Simulation summary

formula & case & functional & remark & energy to move that N into the electrode [eV] \\
\hline
wurtzite Al0.67Sc0.33N(0001) film sandwiched between two Al(111) electrodes under short-circuit boundary conditions & 8 cation planes thick, ordered alloy with zigzag chains of the rarer cation, fcc Al strained to fit the film, abrupt single-domain model, polarized from bottom to top, with one N moved from the film's outermost layer into the electrode at the top interface, one per 55 Å², neutral cell & RPBE on r²SCAN+rVV10 geometries & not checked against measurements; an electrode reconstructed & 2.54 \\